Computed values

- cubic Sc<sub>4</sub>AgP [No. 216]: DFT-r2SCAN field gradient Vzz (Ag) 0.75 ×10²¹ V/m², field gradient's asymmetry (Ag) 0.00, field gradient Vzz (P) -4.10 ×10²¹ V/m², field gradient's asymmetry (P) 0.00